With EAM (force field), we obtain for AgAl (space group P-6m2) ((0001) in-plane biaxial strain of +2.4%) (remark: doubtful: it relaxed to a cell whose proportions differ from the given one's by over 8%) an E(ε) − E(0) of 10.65 meV/atom and a mean in-plane stress (negative in compression) of 3.813 GPa.

Calculations on Na4H3F (space group Pm-3m) (+0.5% strain applied along the [110] axis) with PET-OMat-S (machine-learned potential) yield an E(ε) − E(0) of 0.057 meV/atom and a uniaxial tensile stress (negative in compression) of 0.263 GPa.

Calculations on MnCoPdNi (space group Pmm2) (biaxially strained by +2.25% in the (100) plane, cell otherwise fixed) with MACE-MPA-0 (machine-learned potential) yield an E(ε) − E(0) of 15.81 meV/atom and a mean in-plane stress (negative in compression) of 8.225 GPa.

With PET-OMAD-S+D3(BJ) (machine-learned potential), we obtain for Mg6ZnO7 (space group R-3m) (-0.8% strain applied along the [0001] axis) an E(ε) − E(0) of 0.626 meV/atom and a uniaxial tensile stress (negative in compression) of -2.677 GPa.

With PBE+D3(BJ), we obtain for zinc hexafluorostannate (space group Pm) (biaxially strained by +2% in the (100) plane, cell otherwise fixed) an E(ε) − E(0) of 3.459 meV/atom and a mean in-plane stress (negative in compression) of 1.962 GPa.

Calculations on In3GaTe2Se2 (space group P3m1) ((0001) in-plane biaxial strain of +2%) with PET-OMAD-S+D3(BJ) (machine-learned potential) yield an E(ε) − E(0) of 5.349 meV/atom and a mean in-plane stress (negative in compression) of 1.422 GPa.

With DFT-PBEsol, we obtain for Cu2GaAlTe4 (space group I-4) ((001) in-plane biaxial strain of -0.5%) an E(ε) − E(0) of 0.333 meV/atom and a mean in-plane stress (negative in compression) of -0.377 GPa.

With PET-OMAD-S (machine-learned potential), we obtain for NaYBi6 (space group P4/mmm) (+2.25% uniaxial strain along [001]) an E(ε) − E(0) of 0.953 meV/atom and a uniaxial tensile stress (negative in compression) of 0.470 GPa.

Calculations on lanthanum lutetium oxide (space group P3m1) ((0001) in-plane biaxial strain of +0.75%) with MACE-MPA-0 (machine-learned potential) yield an E(ε) − E(0) of 1.220 meV/atom and a mean in-plane stress (negative in compression) of 1.755 GPa.

With DFT-PBE, we obtain for Au5Ag (space group P2/m) (biaxially strained by +2.4% in the (001) plane, cell otherwise fixed) (remark: doubtful) an E(ε) − E(0) of 16.15 meV/atom.

Calculations on Sr2TiSnO6 (space group I4/m) (+0.8% uniaxial strain along [001]) with CHGNet 0.3.0+D3(BJ) (machine-learned potential) yield an E(ε) − E(0) of 0.541 meV/atom and a uniaxial tensile stress (negative in compression) of 1.613 GPa.

With MACE-MPA-0 (machine-learned potential), we obtain for Sc3TaO7 (space group C2221) ((001) in-plane biaxial strain of -2%) an E(ε) − E(0) of 7.968 meV/atom and a mean in-plane stress (negative in compression) of -5.432 GPa.

With DFT (LDA), we obtain for trigonal platinum dibismuthide (space group P31m) ((0001) in-plane biaxial strain of -1.5%) (remark: doubtful) an E(ε) − E(0) of 4.447 meV/atom.

With DFT (LDA), we obtain for yttrium orthoaluminate (space group R-3c) ((0001) in-plane biaxial strain of -1%) an E(ε) − E(0) of 3.246 meV/atom and a mean in-plane stress (negative in compression) of -5.419 GPa.

Calculations on Zn3In2S6 (space group P3m1) (+1.5% strain applied along the [1-100] axis) with PET-OMat-S+D3(BJ) (machine-learned potential) yield an E(ε) − E(0) of 1.119 meV/atom and a uniaxial tensile stress (negative in compression) of 1.108 GPa.

Calculations on ScInO3 (space group R3c) (biaxially strained by -4.5% in the (0001) plane, cell otherwise fixed) with PET-OMAD-S (machine-learned potential) yield an E(ε) − E(0) of 73.74 meV/atom and a mean in-plane stress (negative in compression) of -23.95 GPa.